Within r2SCAN, an O atom (bonded to 3 In and 1 Ga; 3.14 Å from the defect) at an O vacancy holding one H (charge -1; as H on metal; the missing O was bonded to 1 In, 1 Ga and 1 Zn; nearest metals Zn at 1.5 Å, Ga at 1.9 Å, In at 2.2 Å, Zn at 2.7 Å and In at 3.1 Å) in low-density a-InGaZnO$_{4}$ model with ρ = 5.24 g·cm⁻³ (remark: such values missed their lab check; a learned potential made the glass; metals trap two of the electrons, and in HSE06 such forms are almost never as stable as charge +1) is found to have a C_Q(¹⁷O) of -2.16 MHz and an electric field gradient asymmetry parameter of 0.66.
Within rev-vdW-DF2//r²SCAN+rVV10, TaCl5 adsorbed on a full inhibitor layer of (dimethylamino)trimethylsilane (bound by SiMe3(NMe2) + H* → SiC3H9* + C2H7N; 0.7 per nm²) on methylated amorphous SiO2 (a model of SiOCH), with 2.8 Si-CH3 and 1.4 OH per nm² (1.45 nm² cell) (remark: not checked against measurements; one patch of a glass that a learned potential made; the slab may have a lower form) is found to have an adsorption energy for molecular (undissociated) adsorption, negative if favorable of -0.45 eV.